ωB97X-D3(BJ) predicts that the bimolecular gas-phase exchange TaBr5 + SiH(CH3)3 → TaHBr4 + SiBr(CH3)3 has a length of the newly formed Ta–H bond in the first product of 1.72 Å, a Mayer bond order of the new Ta-H bond in the first product of 0.95, a Hirshfeld partial charge on the Ta atom of the first product of 0.47 e, an interatomic distance R(Si-Br) of the newly created bond in the second product of 2.24 Å, a Mayer bond order (MBO) of the newly formed Si–Br bond in the second product of 1.06 and a Hirshfeld charge at the Si center of the second product of 0.37 e.
ωB97X-D3(BJ) gives the gas-phase ligand exchange TaH2(CH3O)3 + BH3 → TaH3(CH3O)2 + BH2OCH3 a length of the newly formed Ta–H bond in the first product of 1.77 Å, a Mayer bond order of the new Ta-H bond in the first product of 0.97, a Hirshfeld partial charge on the Ta atom of the first product of 0.59 e, an interatomic distance R(B-O) of the newly created bond in the second product of 1.34 Å, a Mayer bond order (MBO) of the newly formed B–O bond in the second product of 1.38 and a Hirshfeld charge at the B center of the second product of 0.19 e.